Computed values

[PBE] monoclinic Rb2Sn4Cl5Br5 in No. 8: mean distance from Rb to its 10 nearest neighbours = 3.672 Å
[PBE] triclinic RbKH2In2B2P4O18 in No. 1: mean distance from Rb to its 10 nearest neighbours = 3.059 Å